We ran r²SCAN+rVV10 on the (001) surface plane of AgIn$_{5}$Se$_{8}$ [P$\bar{4}$2m] (remark: may be polar) and found that its surface energy is 0.42 J/m2.
We ran HSE06 on CdZn2O3 [Cc] and found that its volume is 13.2 Å³/atom.
When double perovskite Ca$_{2}$ScSbO$_{6}$ is calculated with HSE06, the theoretical least direct gap is 5.98 eV.
We ran r²SCAN+rVV10 on In3AsS3 [Cm] and found that its net moment is 0.00 μB/atom.
We ran r²SCAN on Gd$_{3}$Cu$_{3}$Sb$_{4}$ [I$\bar{4}$3d] (remark: the magnetic order is undecided) and found that its net moment is 0.70 μB/atom.
We ran r²SCAN on lanarkite (Pb$_{2}$O(SO$_{4}$)) and found that its Debye mean of the sound speeds is 1.59 km/s, its highest sound speed in any direction is 3.72 km/s, its lowest sound speed in any direction is 0.64 km/s, its acoustic impedance of a polycrystal is 21.2 MRayl and its least lattice thermal conductivity at 300 K by Cahill's model is 0.51 W/(m K).
When Sr$_{2}$Al$_{2}$SiO$_{7}$ [P2$_{1}$] is calculated with r²SCAN, the shear modulus is 57 GPa and the Young's modulus is 144 GPa.
When Cd$_{2}$ZnS$_{3}$ [Imm2] is calculated with PBEsol, with HSE06's band energies, the momentum relaxation time of holes is 18 fs, the size of the Seebeck coefficient with 10¹⁸ holes per cm³, by that model is 500 μV/K, the holes' density-of-states mass on HSE06's bands is 1.01 mₑ and the weighted hole mobility, the mobility times the density-of-states mass to the power 3/2 is 34 cm²/(V s).
When MnRh$_{4}$ [I4/m] is calculated with r²SCAN+DMFT at 600 K with a fixed double counting, the resistivity's change with a tenth of the assumed scattering rate is 15 %, the paramagnet's power factor at 600 K by DMFT is 0.7 μW/(cm K²) and the paramagnet's electronic thermal conductivity at 600 K by DMFT is 29.6 W/(m K).
When Sr$_{4}$Zr$_{3}$O$_{10}$ [Pbca] is calculated with HSE06, the theoretical least direct gap is 5.39 eV, the density is 5.31 g/cm³ and the energy above competing phases is 3 meV/atom.
We ran r²SCAN+U on Sr$_{3}$FeTiO$_{7}$ [Aea2] (remark: the magnetic order is undecided) and found that its net moment is 0.33 μB/atom.
We ran r²SCAN on NaGdTi2O6 [Pmn21] (remark: the magnetic order is undecided) and found that its net moment is 0.70 μB/atom.
When InGeTe$_{3}$ [R$\bar{3}$] (temperature: 600, bands: hse06, carriers: electrons, doping: 19) is calculated with r²SCAN's bands fitted to HSE06's (with spin-orbit coupling), the band gap of the bands used, in HSE06 with spin-orbit coupling is 0.95 eV.
When Zr$_{6}$ON [P$\bar{3}$1c] is calculated with r²SCAN, the density is 6.60 g/cm³, the energy above competing phases is 26 meV/atom, the cohesive energy is 6.48 eV/atom and the states at Fermi level is 0.51 per eV per atom.
When InSe$_{3}$ [P1] is calculated with r²SCAN+rVV10, the lattice thermal conductivity along a at 300 K by the Boltzmann equation in r2SCAN is 2.05 W/(m K), the lattice thermal conductivity along b at 300 K by the Boltzmann equation in r2SCAN is 0.59 W/(m K), the lattice thermal conductivity along c at 300 K by the Boltzmann equation in r2SCAN is 0.87 W/(m K), the free path beyond which half of the heat is carried at 300 K by the Boltzmann equation in r2SCAN is 14.3 nm, the share of the heat-carrying phonons' scattering that is by four-phonon collisions at 300 K by the Boltzmann equation in r2SCAN is 11.6 % and the lattice thermal conductivity in r2SCAN with dispersion forces at 300 K in the best direction is 2.0 W/(m K).
When ScHf2Sn [Cmcm] is calculated with r²SCAN, the volume is 23.4 Å³/atom.
We ran r²SCAN on Mg$_{2}$Ag$_{6}$Sb [P4$_{2}$/mnm] and found that its density is 8.20 g/cm³, its energy above competing phases is 67 meV/atom, its cohesive energy is 2.68 eV/atom and its states at Fermi level is 0.22 per eV per atom.
When TaTe$_{3}$ [Cmcm] is calculated with optB86b-vdW, the density is 8.83 g/cm³, the energy above competing phases is 1 meV/atom and the states at Fermi level is 0.47 per eV per atom.
We ran HSE06 on matlockite-type BaClF [P4/nmm] and found that its theoretical band gap is 6.80 eV.
When Na$_{2}$Al$_{2}$Te$_{3}$S [P1] is calculated with r²SCAN+rVV10, the volume is 29.0 Å³/atom.
When MgCd [Pm$\bar{3}$m] is calculated with G0W0@r²SCAN, the lifetime of electrons at 2 eV by G0W0 is 12.6 fs, the inelastic mean free path of electrons at 2 eV by G0W0 is 18.5 nm, the inelastic mean free path of electrons at 5 eV by G0W0 is 3.5 nm, the lifetime of holes at 2 eV by G0W0 is 10.2 fs and the inelastic mean free path of holes at 2 eV by G0W0 is 12.7 nm.
We ran r²SCAN+rVV10 on the (100) surface plane of BeZnSn$_{2}$As$_{4}$ [I$\bar{4}$] and found that its surface energy is 0.96 J/m2.
We ran r²SCAN+rVV10 on BaBi2 [Cmcm] and found that its density is 8.37 g/cm³, its energy above competing phases is 31 meV/atom, its cohesive energy is 3.23 eV/atom and its states at Fermi level is 0.24 per eV per atom.
We ran r²SCAN+rVV10 on ThGeTe [I4/mmm] and found that its volume is 27.1 Å³/atom.
We ran r²SCAN on the (30$\bar{1}$) surface plane of Nd$_{4}$Rh$_{2}$Hg$_{5}$ [P2/m] and found that its surface energy is 0.83 J/m2.
We ran Boltzmann equation in r²SCAN on Hf(CN2)2 [Pbcn] and found that its share of the lattice thermal conductivity that is tunnelling between modes at 300 K by the Boltzmann equation in r2SCAN is 18.79 %, its ratio of the best direction's lattice thermal conductivity to the worst's at 300 K by the Boltzmann equation in r2SCAN is 1.96, its lattice thermal conductivity in r2SCAN at 300 K in the worst direction is 1.41 W/(m K), its mean width of the phonons, as a share of their frequency, at 300 K by the Boltzmann equation in r2SCAN is 3.69 % and its mean lattice thermal conductivity at 300 K by the Boltzmann equation in r2SCAN is 1.90 W/(m K).
When CaIn$_{2}$O$_{4}$ [Pnma] is calculated with HSE06, the theoretical band gap is 3.53 eV. Measurements on it find a band gap of 3.2 eV (powder, approximate, RuO2-loaded photocatalyst).
When MnVO4 [C2/c] (double counting: following, bands: r2scan, kelvin: 600, wavelength: 633) is calculated with r²SCAN+DMFT at 600 K with no U on the anions, the gap of the paramagnet in DMFT's optics is 1.2 eV, the reflectance at 633 nm by DMFT is 18 %, the absorption coefficient at 633 nm by DMFT is 3.6 per μm, the photon energy at which an insulator's absorption reaches 5 per μm by DMFT is 2.1 eV and the solar absorptance of a 200 nm film by DMFT is 40.1 %.
When the (21$\bar{3}$0) surface plane of hexagonal InGaO$_{3}$ [P6$_{3}$/mmc] is calculated with r²SCAN, the surface energy is 1.36 J/m2.
We ran r²SCAN+U+rVV10 on CrO(PO$_{4}$) [P4/n] (remark: without scattering by spins) and found that its lattice thermal conductivity along a at 300 K by the Boltzmann equation in r2SCAN+U is 16.22 W/(m K), its lattice thermal conductivity along b at 300 K by the Boltzmann equation in r2SCAN+U is 16.22 W/(m K), its lattice thermal conductivity along c at 300 K by the Boltzmann equation in r2SCAN+U is 3.87 W/(m K), its mean lattice thermal conductivity with one isotope of each element at 300 K by the Boltzmann equation in r2SCAN+U is 12.15 W/(m K) and its lattice thermal conductivity in r2SCAN+U with dispersion forces at 300 K in the best direction is 16.2 W/(m K).
When TlEr3Te2 [C2/m] is calculated with r²SCAN+rVV10, the energy of formation is -1.19 eV/atom.
We ran r²SCAN on the (101) surface of Ti6CN2 [P42/mnm] and found that its work function is 3.14 eV.